First-principles data

fluorinated (111) surface of bixbyite In2O3 with 3.4 bridging F atoms per nm², following adsorption of 1.1 HF per nm², in-plane supercell area: 1.78 nm2 by r²SCAN+rVV10 (remark: a rebuilt layer, which a real surface needn't reach; from a provisional projection) => mean ICOHP of the intact back bonds to In before the modification (surface O bonded to 1 H of the added atoms) -4.27 eV, mean ICOHP of the intact back bonds to In after the modification (surface O bonded to 1 H of the added atoms) -3.86 eV
InP(110) (initially clean) + 6.1 HF(ads) per nm², in-plane supercell area: 1.47 nm2 by r²SCAN+rVV10 (remark: from a provisional projection) => mean ICOHP of the intact back bonds to In before the modification (surface P bonded to 1 H of the added atoms) -4.80 eV, mean ICOHP of the intact back bonds to In after the modification (surface P bonded to 1 H of the added atoms) -4.32 eV